Simulation summary

Compound  Symmetry  Case  Theory  Remark  Closest gold–zirconium distance, charge state -3 [Å]
HZO (HfZrO4)  #4  Au_i center, alloy with ordered site occupancies  HSE06  this charge state isn't settled  2.43